Computed values

Calculations on H2 adsorbed on a full inhibitor layer of pivalic acid (bound by tBuCOOH → C5H9O2* + ½ H2; 3.8 per nm²) on bare Ru(0001) (1.57 nm² cell) with optB88-vdW//r2SCAN+rVV10 (remark: r2SCAN+rVV10 missed its lab check on layers' densities and losses; a bond of the adsorbed molecule is much longer than in the gas) yield a molecular adsorption energy, E(surface + molecule) − E(surface) − E(molecule) of -0.41 eV.